DFT results

GW (G₀W₀@r2SCAN) run on GeSi₅ [Imm2] finished: calculated lowest direct band-gap energy E_dir = 1.699 eV
DD-r2SCANH run on MgBi₂Te₄ [R3̄m], +2.4% shear deformation between [0001] and [11̄00] finished: calculated lowest direct band-gap energy E_dir = 1.238 eV
HSE06 run on HfZr₄MoN₆ [P3m1] finished: calculated electronic band gap = 0.00 eV
SOGGA run on Pd3TeS4Se [R3] finished: electronic DOS in a window of about ±0.4 eV centered on the Fermi energy = 0.398 states/eV per atom